Formula, Symmetry, System, Functional, Result
Pb₄S₃O, -, sheet, MACE-MPA-0 (machine-learned potential), ΔH_f -0.52 eV atom⁻¹
HfSiO₄(110), "F4̄3m, No. 216", slab thickness = 5.8 Å, PBE, electron affinity (EA) 4.59 eV